formula & functional & remark & electron barrier [eV] & hole barrier [eV] \\
\hline
P6_3/mmc Hf2S (10-12)/P2_1/c ZrO2 (11-1) stack & r2SCAN+rVV10 with HSE06 band edges & this method failed a lab check: a barrier's change between two metals on one substrate & 1.12 & 4.08 \\